Calculated properties

corundum-type V2O3 (No. 167), (01-12) facet, O termination above V by DFT-r2SCAN => specific surface energy 1.4 J/m2
monoclinic HfO2, silver interstitial migration, 2+ charge state, unpaired electrons: 1 by RPA+ on HSE06's orbitals (remark: The program warned of lost_moment; this method missed its lab check) => diffusion barrier in the (1 0 0) plane 3.00 eV
Ru2Ge3 (P-4c2), (100) surface, ending in Ge over Ge and 2 Ru, from the bulk band edges by DFT-HSE06 => CBM depth below vacuum 3.8 eV
ZrW2O8 (No. 198), Zr_W, Wyckoff position 4a (0.85, 0.85, 0.85) by r2SCAN with HSE06 band edges => number of unpaired electrons in the +3 charge state 1, number of unpaired electrons in the +2 charge state 0.00, number of unpaired electrons in the +1 charge state 1, number of unpaired electrons in the 0 charge state 0.00, number of unpaired electrons in the -2 charge state 0.00